First-principles data

1. a free-standing (001) film of 6 cation layers cut from monoclinic (P21/c) HfO2, 2×1 cell, bare, doped with 1 Al for Hf and 1 F for O per 53 Å² cell, dopants in the second cation layer: r2SCAN+rVV10 (remark: this method missed its lab check) energy of segregation from the centre of the film (negative if exothermic) -0.291 eV per Al